Calculated properties

According to HSE06 hybrid DFT, a neutral Te vacancy (site 1 of 3) in Hg6SeTe5 [P2] (24-atom cell) has a theoretical largest Eg near the Fermi energy of 1.502 eV and a theoretical E_gap (HOMO-LUMO) of 1.502 eV.